DFT results

- Sc2PBi [P6_3/mmc], under 2 GPa: DFT-HSE06 (remark: without LO-TO splitting) highest phonon wavenumber at q = 0 (without LO–TO splitting) 302 cm-1
- CaTi2Ir2 [I4/mmm]: DFT-HSE06 (remark: without LO-TO splitting) highest phonon wavenumber at q = 0 (without LO–TO splitting) 306 cm-1